bare (100) face of TiN, reaction [C2H5S2]* + Ru(tmm)(CO)3 → [C2H5S2]Ru(tmm)(CO)2* + CO (Ru(tmm)(CO)3 = tricarbonyl(trimethylenemethane)ruthenium) at a full inhibitor layer of 1,2-ethanedithiol (bound by ethanedithiol → C2H5S2* + ½ H2; 3.4 per nm²), A = 1.78 nm², P = 10 Pa
functional: transition-state theory on r2SCAN+rVV10
remark: not checked against measurements; an unconfirmed saddle; its electronic state is in doubt; the reference layer relaxed to a lower form; with estimated vibrations
Arrhenius activation energy of the reaction from the adsorbed state at 250 °C: 1.61 eV
log₁₀ of the Arrhenius prefactor for the surface reaction starting from the adsorbed state, in s⁻¹, at 250 °C: 11.3
log10(k/s⁻¹) from the adsorbed state at 250 °C: -4.2
log10 of the back-reaction rate constant in s⁻¹ at 250 °C: 6.1
log10 of the reactive uptake coefficient at 250 °C: -17.9

clean tungsten (110) surface, reaction Hf(NMe2)4 → C8H23HfN4* + H* (by C-H scission; Hf(NMe2)4 = tetrakis(dimethylamido)hafnium) at a full inhibitor layer of benzenethiol (bound by PhSH → C6H5S* + ½ H2; 2.0 per nm²), less one molecule per cell,, A = 1.48 nm², P = 10 Pa
functional: transition-state theory on optB88-vdW//r2SCAN+rVV10
remark: not checked against measurements; with estimated vibrations
Arrhenius activation energy of the reaction from the adsorbed state at 250 °C: 0.57 eV
log10(k/s⁻¹) from the adsorbed state at 250 °C: 7.6
log10 of the back-reaction rate constant in s⁻¹ at 250 °C: 6.1
log10 of the reactive uptake coefficient at 250 °C: 0.0

amorphous HfO2 surface with an OH density of 6.7 nm⁻², reaction C11H19O2* + H2O → Hthd + OH* at a full inhibitor layer of 2,2,6,6-tetramethyl-3,5-heptanedione (enol) (bound by Hthd + OH* → C11H19O2* + H2O; 1.7 per nm²), A = 1.19 nm², P = 10 Pa
functional: transition-state theory on HSE06-D3(BJ)//r2SCAN+rVV10
remark: r2SCAN+rVV10 missed its lab check on layers' densities and losses; crowded by its periodic images; one patch of a glass that a learned potential made
Arrhenius activation energy of the reaction from the adsorbed state at 250 °C: 1.93 eV
log10(k/s⁻¹) from the adsorbed state at 250 °C: -5.4
log10 of the back-reaction rate constant in s⁻¹ at 250 °C: 12.4
log10 of the reactive uptake coefficient at 250 °C: -13.4

β-Si3N4(0001) with 6.0 OH and 6.0 NH per nm², carrying the product of O-H* + Ru(cymene)(chd) → O-Ru(cymene)(chd·H)*, reaction Ru(cymene)(chd·H)* + H2 → RuH(cymene)* + chd·H2, A = 1.50 nm², P = 10 Pa
functional: transition-state theory on HSE06-D3(BJ)//r2SCAN+rVV10
remark: not checked against measurements; a lower path may exist; the saddle may be that of another motion; the slab has a lower form
Arrhenius activation energy of the reaction from the adsorbed state at 250 °C: 0.55 eV
log10(k/s⁻¹) from the adsorbed state at 250 °C: 7.9
log10 of the back-reaction rate constant in s⁻¹ at 250 °C: 4.6
log10 of the reactive uptake coefficient at 250 °C: -5.1

α-cristobalite SiO2(101) with 4.9 Cl per nm², reaction MoCl5 → MoCl4(Cl)* + Cl* (in which the surface's Si-Cl bond parts, with what it took from the surface in brackets), 1.63 nm² cell, gas at 10 Pa
functional: transition-state theory on r2SCAN+rVV10
remark: this method missed its lab check on sticking probabilities
Arrhenius activation energy of the reaction from the adsorbed state at 250 °C: 1.38 eV
log₁₀ of the Arrhenius prefactor for the surface reaction starting from the adsorbed state, in s⁻¹, at 250 °C: 11.7
log10(k/s⁻¹) from the adsorbed state at 250 °C: -1.6
log10 of the back-reaction rate constant in s⁻¹ at 250 °C: -1.8
log10 of the one-way (forward) rate per site in s⁻¹ at 250 °C, with no reverse reaction: -11.8

clean ruthenium (0001) surface, reaction Ru(acac)3 → C15H20O6Ru* + H* (by C-H scission; Ru(acac)3 = tris(acetylacetonato)ruthenium) at a full inhibitor layer of bis(dimethylamino)dimethylsilane (bound by SiMe2(NMe2)2 → SiC6H17N2* + ½ H2; 1.9 per nm²), less one molecule per cell,, A = 1.57 nm², P = 10 Pa
functional: transition-state theory on rev-vdW-DF2//r2SCAN+rVV10
remark: not checked against measurements; from a constrained structure, not a true saddle; the top may be a constrained point on the way into the layer; with estimated vibrations
Arrhenius activation energy of the reaction from the adsorbed state at 250 °C: 1.02 eV
log10(k/s⁻¹) from the adsorbed state at 250 °C: 2.3
log10 of the back-reaction rate constant in s⁻¹ at 250 °C: -3.3
log10 of the reactive uptake coefficient at 250 °C: -7.0

rutile SnO2(110), hydroxylated (terminal OH: 4.7 nm⁻², bridging OH: 4.7 nm⁻²), reaction O-[C3H9Si]* + HfCl4 → O-HfCl3* + [C3H9Si]Cl at a full inhibitor layer of (dimethylamino)trimethylsilane (bound by SiMe3(NMe2) + H* → SiC3H9* + C2H7N; 2.3 per nm²), A = 1.29 nm², P = 10 Pa
functional: transition-state theory on r2SCAN+rVV10
remark: not checked against measurements; from a constrained structure, not a true saddle; sensitive to the slab's thickness; the top may be a constrained point on the way into the layer; with estimated vibrations
Arrhenius activation energy of the reaction from the adsorbed state at 250 °C: 1.16 eV
log₁₀ of the Arrhenius prefactor for the surface reaction starting from the adsorbed state, in s⁻¹, at 250 °C: 11.6
log10(k/s⁻¹) from the adsorbed state at 250 °C: 0.4
log10 of the back-reaction rate constant in s⁻¹ at 250 °C: 1.4
log10 of the reactive uptake coefficient at 250 °C: -14.1

clean copper (111) surface, reaction C3H7O* + H2O → iPrOH + OH* at a full inhibitor layer of isopropanol (bound by iPrOH → C3H7O* + ½ H2; 3.4 per nm²), A = 1.48 nm², P = 10 Pa
functional: transition-state theory on rev-vdW-DF2//r2SCAN+rVV10
remark: r2SCAN+rVV10 missed its lab check on layers' densities and losses
Arrhenius activation energy of the reaction from the adsorbed state at 250 °C: 0.05 eV
log10(k/s⁻¹) from the adsorbed state at 250 °C: 10.6
log10 of the back-reaction rate constant in s⁻¹ at 250 °C: 12.4
Arrhenius activation energy of the gaseous product's desorption step, 250 °C: 0.65 eV
log10 of the desorption rate constant of the gaseous product in s⁻¹ at 250 °C: 11.3
log10 of the reactive uptake coefficient at 250 °C: -2.8